DFT results

a-In–Ga–Zn–O with cation ratio In:Ga:Zn = 10:1:1, In atom (bonded to 5 O; to 6 O without the defect; 2.17 Å from the defect) at an O vacancy (charge 0; the missing O was bonded to 3 In; nearest metals In at 2.1 Å, In at 2.2 Å, In at 2.8 Å, In at 3.6 Å and In at 3.6 Å) | HSE06 on r2SCAN geometries (remark: such values missed their lab check, which had only other elements; a learned potential made the glass; it may ionize in a larger cell; includes a lasting rearrangement of the glass) | quadrupole coupling C_Q of ¹¹⁵In: 265 MHz
H-terminated Si(110) with an additional 3.2 H per nm², recoil ejection of H from the surface, H knocked outward at 0° to the surface normal, no atom higher, 1 H-Si bond to the substrate, 1.25 nm² supercell at 0 K | r²SCAN | length of its H-Si bond to the surface (before the kick): 1.49 Å | Bader charge of the kicked H (before the kick): -0.62 e
initially bare a-Al2O3 after replacement of 5.4 O/nm² with Br (2 Br per O replaced), reaction O(surface) + 2 HBr(g) → 2 Br(surface) + H2O(g), A = 1.11 nm² per surface cell | RPBE//r2SCAN+rVV10 (remark: not checked against measurements; a rebuilt layer, which a real surface needn't reach; one patch of a glass that a learned potential made; the slab may be too thin) | mean reaction energy (from zero up to this coverage): -0.42 eV | mean reaction energy (from 2.7 per nm² up to this coverage): 0.02 eV
the reaction CH3I* → CH3* + I* on Pt(111) | rev-vdW-DF2 (remark: not checked against measurements) | reaction energy (each species adsorbed separately): -1.28 eV
the reaction Co(EtCp)2* → Co(EtCp)* + (EtCp)* on Si-terminated CoSi2(111) precovered with 8.1 H per nm², 1.49 nm² cell | harmonic transition-state theory on r2SCAN+rVV10//rev-vdW-DF2 (remark: the same calculation in rev-vdW-DF2 missed its lab check on clean surfaces' barriers; the layer has a lower arrangement that the search missed; the saddle is mainly another motion than the bond's breaking; may be too fast, as any rise to the separated fragments isn't counted) | log10 of the forward rate constant in s⁻¹ (200 °C): 1.0 | log10 of the forward rate constant in s⁻¹ (300 °C): 3.3 | log10 of the forward rate constant in s⁻¹ (400 °C): 4.9
the reaction Ir(CH2CHCH2)3* → Ir(CH2CHCH2)2(CH2CCH2)* + H* on Ir(111) precovered with 5.0 O per nm², 1.61 nm² cell | r2SCAN+rVV10//rev-vdW-DF2 (remark: the same calculation in rev-vdW-DF2 missed its lab check on clean surfaces' barriers; any barrier to entering the layer is left out) | energy of the transition state relative to the gas-phase reactant: -1.35 eV
CdSe in F-43m, tensile axis ∥ [110], all other σ_ij = 0 | r²SCAN | volume change (at 1% tensile strain): 0.3 % | volume change (at 2.5% tensile strain): 0.6 % | volume change (at 5% tensile strain): 1.1 % | volume change (at 7.5% tensile strain): 1.3 % | volume change (at 10% tensile strain): 1.3 % | volume change (at 12.5% tensile strain): 1.0 %
alpha-As2Te3 in C2/m, Pb on As's site, on the 4i site with 3 Te neighbours at a mean 2.67 Å | r2SCAN+rVV10 with HSE06 band edges (remark: a charge may not be stable; a further charge may be stable; this method missed its lab check) | highest stable charge: 1 e | lowest stable charge: -1 e
amorphous In-Ga oxide (In:Ga = 3:1), O atom (bonded to 4 In; 3.24 Å from the defect) at interstitial H (charge -1; as H on metal; nearest metals In at 1.8 Å, In at 2.0 Å, Ga at 2.9 Å, In at 3.1 Å and In at 3.3 Å) | HSE06 on r2SCAN geometries (remark: such values missed their lab check; a learned potential made the glass; usually not the lowest form at this charge) | quadrupole coupling C_Q of ¹⁷O: -1.01 MHz
Mo(110), with half a layer of O in threefold hollows (2×1), Cl atom (bonded to Hf, and to 2 Mo of the surface) of intact adsorbed HfCp2Cl2, coverage 0.89 per nm² | r2SCAN on r2SCAN+rVV10 geometries | Bader charge of Cl (ground state): -0.65 e | Bader charge of Cl (with the core hole, counting its charge): -0.06 e | adsorbate's gain of Bader electrons with the core hole (which overstates the charge transfer): 0.46
P-substituted Si dangling bond back-bonded to two C and one N near the interface between nitrided SiO2 and 4H-SiC(11-20), depth 0.7 Å in 4H-SiC, interface 1 | HSE06 (remark: one site in one model) | net spin moment (charge state -2): 0.00 μB | length of the P atom's shortest bond, to C (charge state -2): 1.908 Å | intrinsic atomic orbital (IAO) charge of the P atom (charge state -2): 0.08 e
amorphous In-Ga-Zn oxide (In:Ga:Zn = 2:1:2), O atom (bonded to 2 Ga and 2 Zn; 2.88 Å from the defect) at an O vacancy holding one H (charge +1; as H on metal; the missing O was bonded to 1 In, 1 Ga and 1 Zn; nearest metals Ga at 1.9 Å, Zn at 2.2 Å, Zn at 2.7 Å, In at 3.0 Å and Ga at 3.7 Å) | r²SCAN (remark: such values missed their lab check; a learned potential made the glass) | quadrupole coupling C_Q of ¹⁷O: -3.53 MHz | field-gradient asymmetry η: 0.46
ligand redistribution GeH3CH3(g) + Al(CH3)3(g) → GeH2(CH3)2(g) + AlH(CH3)2(g) | ωB97X-D3(BJ) | Ge-C distance (new bond in the first product): 1.95 Å | Ge-C Mayer bond order (new bond in the first product): 1.05 | Hirshfeld charge on the Ge in the first product: 0.32 e | Al-H distance (new bond in the second product): 1.59 Å | Al-H Mayer bond order (new bond in the second product): 0.94 | Hirshfeld charge on the Al in the second product: 0.55 e
adsorbate-free Cu(100) surface, ordered monolayer of the thiol C6H5F9S (R-SH → RS* + ½ H2, R = 1H,1H,2H,2H-perfluorohexyl) | BEEF-vdW on rev-vdW-DF2 geometries (remark: this kind of calculation missed its lab check; without the metal adatoms that real thiolates bind) | packing density with the lowest energy per molecule (out of 2.25, 2.63 and 3.16): 2.63 molecules/nm²
m-ZrO2, defect pair of a substitutional Ca impurity at the Zr site and a substitutional Cl impurity at the O site, charge -2, spin 1/2, on the O site with 3 Zr at a mean 2.09 Å, about C1 symmetry, nucleus: O with 4 Zr at 2.12 to 2.37 Å, 2.13 Å from the atom with the most spin | PBEsol on HSE06 geometries | isotropic ¹⁷O hyperfine coupling a: 2.76 MHz | axial ¹⁷O hyperfine coupling b (A∥ = a + 2b): -5.16 MHz | quadrupole coupling eQVzz/h of ¹⁷O: 0.22 MHz | net spin on the atom (in its Voronoi cell): 0.063 electrons
wurtzite GaN in P63mc, Be on Ga's site, charge 0, spin 1/2, about C3v symmetry, nucleus: Ga with 4 N at 1.94 to 1.95 Å, 4.37 Å from the atom with the most spin, mean of 6 alike | DD-PBE0 on HSE06 geometries | quadrupole coupling eQVzz/h of ⁶⁹Ga: 2.00 MHz | net spin on the atom (in its Voronoi cell): 0.001 electrons
gas-phase reaction of Al(CH3CH(CH3)O)(CH3)2 with PH3 to form Al(CH3)2(PH2) and CH3CH(CH3)OH | PBE0-D3(BJ)//ωB97X-D3(BJ) | reaction enthalpy at 298 K: 84.2 kJ/mol
amorphous sp²-BN, reaction B-N + HBr → B-Br + H-N of one molecule with one B-N bond, scission of a representative 1.48 Å bond, with 3 N around the attacked boron and 3 B around the leaving nitrogen, whose other bonds lie 105° and 108° from it | PBE0-D3(BJ) on r2SCAN+rVV10 geometries (remark: the same calculation in r2SCAN+rVV10 missed its lab check on reaction energies; the glass is a bond-switching model) | reaction energy (from the free gas and the empty glass, negative if favourable): 2.26 eV
(101)-oriented α-cristobalite SiO2 with 4.9 single surface silanol groups per square nanometer, etch step (*NH)SiF(CH3)2 + HF(g) + H2O(g) → *NH2 + H2O(g) + SiF2(CH3)2(g) (HF breaking the last Si-N back bond, with H2O as the proton's relay), 1.63 nm² slab model | RPBE//r2SCAN+rVV10 (remark: r2SCAN+rVV10 missed its lab check on barriers; a higher saddle may lie on the way) | activation barrier (from the adsorbed state): 1.06 eV | transition-state energy (relative to the separated reactants): 0.24 eV | reverse barrier (from the adsorbed products): 1.18 eV | overall barrier (largest rise from any state to a later one, desorption included): 1.06 eV
vitreous GeSe, reaction Ge-Ge + NH3 → Ge-NH2 + H-Ge of one molecule with one Ge-Ge bond, one typical bond, r = 2.64 Å, attacked Ge with CN_Se = 2 and CN_Ge = 1, leaving Ge with CN_Se = 2 and CN_Ge = 2, leaving-atom angles to the bond 109°/111°/131° | r2SCAN+rVV10 (remark: barely checked against measurements; a learned potential made the glass; other bonds change too; probably about 0.2 eV too low, to judge by coupled cluster on molecules; includes a lasting rearrangement of the glass) | transition-state energy (relative to the free gas and the empty glass): 2.30 eV
HfZrO4 in Pc, Al on Zr's site next to interstitial H, polar orthorhombic phase, Hf and Zr in alternate (001) planes, charge +1, spin 1/2, about C1 symmetry, nucleus: O with 2 Zr at 2.09 to 2.21 Å, 1 Hf at 2.19 Å and 1 O at 2.28 Å, 2.28 Å from the atom with the most spin | DD-PBE0 on HSE06 geometries (remark: a lower, rearranged state exists) | isotropic ¹⁷O hyperfine coupling a: -51.4 MHz | axial ¹⁷O hyperfine coupling b (A∥ = a + 2b): -55.8 MHz | quadrupole coupling eQVzz/h of ¹⁷O: -4.62 MHz | net spin on the atom (in its Voronoi cell): 0.342 electrons
wurtzite AlN in P63mc, Ge on Al's site next to O on N's site, charge -1, spin 1/2, about C1 symmetry, nucleus: N with 3 Al at 1.82 to 1.84 Å, 2.33 Å from the atom with the most spin | r2SCAN on HSE06 geometries (remark: this charge is never the stable one) | quadrupole coupling eQVzz/h of ¹⁴N: 0.75 MHz | net spin on the atom (in its Voronoi cell): 0.134 electrons
step CH3OH* → CH3O* + H* on p-cymene-precovered Ru(10-15) (0.6 p-cymene/nm²), 1.69 nm² cell, cymene: p-cymene | r2SCAN+rVV10//rev-vdW-DF2 (remark: the same calculation in rev-vdW-DF2 missed its lab check on clean surfaces' barriers; the search may have missed a lower arrangement of the layer; any barrier to entering the layer is left out) | energy of the transition state relative to the gas-phase reactant: -0.48 eV
elementary step SiH2I2* → SiH2I* + I* on the Co/Si-terminated CoSi(100) surface precovered by 1.3 iPr-amd nm⁻², 1.56 nm² cell, iPr-amd: N,N'-diisopropylacetamidinate | r2SCAN+rVV10//rev-vdW-DF2 (remark: the same calculation in rev-vdW-DF2 missed its lab check on clean surfaces' barriers; the slab's lower magnetic state isn't used) | activation barrier from the adsorbed reactant: 0.72 eV | reverse activation barrier from the separately adsorbed products: 1.87 eV | energy of the transition state relative to the gas-phase reactant: -1.66 eV